First-principles data

According to PET-OMat-S (machine-learned potential), the (10-11) surface of hcp Cu (space group P63/mmc) (9.8 Å film) has a surface energy of 1.5 J m⁻². As measured, Cu (Fm-3m) has a mean surface energy of 1.65 J/m² (solid-vapour).
At the SevenNet-l3i5 (machine-learned potential) level, a (010)-oriented pyrite PdSe₂ surface (film 6.3 angstroms in thickness) shows a surface energy of 0.0 J m⁻².
At the PBE+D3(BJ) level, a (110)-oriented α-Li₂O surface (film 14.7 angstroms in thickness) shows a surface energy of 1.6 J m⁻².
At the DFT-PBEsol level, the (0001) surface of beta-Si3N4 (space group P63/m) (7.3 Å film) shows a surface energy of 2.9 J m⁻². In experiments on Si3N4 (phase not stated), the mean surface energy is 1.8 J/m² (clean powder).
According to MACE-MPA-0+D3(BJ) (machine-learned potential), a (112̄0)-oriented MgZnO₂ surface (space group R3̄m, No. 166) (film 6.1 angstroms in thickness) has a surface energy of 2.1 J m⁻².
At the DFT-PBEsol level, a (001)-oriented C54 TiSi₂ surface (film 10.7 angstroms in thickness) (remark: doubtful: it includes the strain energy of another functional's geometry) shows a surface energy of 2.2 J m⁻².
According to EAM (force field), a (100)-oriented CoFe surface (space group Cmmm, No. 65) (film 6.9 angstroms in thickness) has a surface energy of 2.0 J m⁻².
At the DFT (LDA) level, a (112̄0)-oriented InAlAsSb surface (space group P3m1, No. 156) (film 8.7 angstroms in thickness) (remark: doubtful: it includes the strain energy of another functional's geometry) shows a surface energy of 0.6 J m⁻².
At the PET-MAD-S 1.6+D3(BJ) (machine-learned potential) level, the (11-20) surface of CaCd2As2 (space group P-3m1) (8.7 Å film) shows a surface energy of 0.9 J m⁻².
According to DFT-PBEsol, a (010)-oriented CrB-type ZrSi surface (film 4.9 angstroms in thickness) has a surface energy of 2.0 J m⁻².
At the EAM (force field) level, a (111)-oriented NiAg₃ surface (space group Pm3̄m, No. 221) (film 6.9 angstroms in thickness) shows a surface energy of 1.0 J m⁻².
According to DFT-PBEsol, a (110)-oriented C11b FeAl₂ surface (film 8.4 angstroms in thickness) (remark: doubtful) has a surface energy of 2.1 J m⁻².
At the MACE-MPA-0 (machine-learned potential) level, a (100)-oriented Ni₂GeSi surface (space group P2₁, No. 4) (film 13.7 angstroms in thickness) shows a surface energy of 0.7 J m⁻².
At the PBE+D3(BJ) level, a (010)-oriented Ga₂AlAsSb₂ surface (space group Imm2, No. 44) (film 8.6 angstroms in thickness) (remark: doubtful: it includes the strain energy of another functional's geometry) shows a surface energy of 0.7 J m⁻².
At the DFT-PBE level, a (010)-oriented Sb₄Te₃Se₃ surface (space group Cm, No. 8) (film 6.2 angstroms in thickness) (remark: doubtful: it includes the strain energy of another functional's geometry) shows a surface energy of 0.3 J m⁻².
At the DFT-PBEsol level, a (001)-oriented Zn₂Te₃O₈ surface (space group C2/c, No. 15) (film 11.5 angstroms in thickness) shows a surface energy of 0.4 J m⁻².
According to WC, the (001) surface of altaite (PbTe) (film 9.7 angstroms in thickness) (remark: doubtful: it includes the strain energy of another functional's geometry) has a surface energy of 0.3 J m⁻².
According to DFT-PBE, a (010)-oriented AuLiTe₄ surface (space group P2/c, No. 13) (film 8.8 angstroms in thickness) (remark: doubtful: it includes the strain energy of another functional's geometry) has a surface energy of 0.2 J m⁻².
According to PBE+D3, the (11-20) surface of Hg2STe (space group R3m) (8.7 Å film) (remark: doubtful: it includes the strain energy of another functional's geometry) has a surface energy of 0.2 J m⁻².
At the vdW-DF-cx level, a (110)-oriented Y₂Sc₃N₅ surface (space group I4/mmm, No. 139) (film 7.0 angstroms in thickness) (remark: doubtful: it includes the strain energy of another functional's geometry) shows a surface energy of 1.3 J m⁻².
At the optB88-vdW level, a (010)-oriented TiIrSi₂ surface (space group Pmc2₁, No. 26) (film 9.3 angstroms in thickness) (remark: doubtful: it includes the strain energy of another functional's geometry) shows a surface energy of 1.7 J m⁻².
At the DFT-PBE level, a (110)-oriented B2 HfCo surface (space group Pm3̄m, No. 221) (film 11.2 angstroms in thickness) shows a surface energy of 1.7 J m⁻².
According to RPBE, a (010)-oriented Ba₃Cd₂As₄ surface (space group C2/m, No. 12) (film 9.3 angstroms in thickness) (remark: doubtful: it includes the strain energy of another functional's geometry) has a surface energy of 0.6 J m⁻².
According to DFT-PBE, the (11-20) surface of InBP2 (space group P3m1) (5.5 Å film) has a surface energy of 0.2 J m⁻².